* YNiCu in #51: r²SCAN computed electronic band gap 0.00 eV
* In4Ga4As3Sb5 in #25, As-site Se (site 3 of 3), 1 out of 6: r²SCAN (remark: doubtful) c-axis length 24.68 Å
* ZrNiSi2 in Cmcm, Cu substituting for Ni, 1 in 8: LDA (remark: doubtful: it includes the strain energy of another functional's geometry) energy of substitution 1.48 eV
* Li3LuBr6 in #5: r²SCAN cell parameter a 6.854 Å, unit-cell parameter b 11.80 Å, c-axis length 6.844 Å
* Mg4Ag2Cu in #166, neutral Ag vacancy, supercell size: 28 atoms, reference: pure elements: PBEsol defect formation energy 0.82 eV
* LaRu2Ga2B in #123, Ga-site Sn, 1 out of 8: TM density of states N(E) averaged over approximately E_F ± 0.4 eV 0.354 states/eV per atom
* VHf4TaC6 in P1, neutral Hf vacancy (site 4 of 4), 36-atom cell, from the pure elements: PET-OMat-S (machine-learned potential) defect formation energy 7.25 eV
* Hf2NiAg3 in P4mm, (110) surface, 4.8 Å film: AM05 net spin moment 0.00 Bohr magnetons per atom
* ordered Zr0.5Ti1.5Mn in #123, Mn-site Co, 25% Co doping: r²SCAN cell parameter a 2.995 Å, c-axis length 10.26 Å, mean distance between the dopant and its 8 nearest neighbours 2.575 Å, relative change in mean atomic volume -0.730 %
* CrRu3 in #194: r²SCAN C33 600.6 GPa, C44 169.1 GPa, Voigt-Reuss-Hill Poisson ratio ν_VRH 0.273, aggregate compressional wave velocity V_P 6.961 km/s, v_t (polycrystal) 3.890 km/s, θ_D^el 548.0 K
* Y2CoSi2(010) surface in #12, film thickness 8.2 Å: PBEsol computed electronic band gap 0.00 eV
* BaIr2As2(100) surface in #139, film thickness 8.1 Å: PET-MAD-S 1.6 (machine-learned potential) surface energy γ 0.89 J/m²
* CaNi2O5 in Pmmn: PBEsol (remark: doubtful) bulk modulus B_0 97 GPa
* MnCoSi2 in #12: HSE06 θ_D^el 618.9 K
* Al2GeSiO7 in Cc, neutral O vacancy (site 3 of 7), 44-atom cell: r²SCAN computed largest gap near E_F 3.829 eV, computed E_LUMO − E_HOMO 3.829 eV
* Nb4VC5 in #12, C-site B (next to 4 Nb and 2 V), 1 out of 15: r²SCAN density of states N(E) averaged over approximately E_F ± 0.4 eV 0.395 states/eV per atom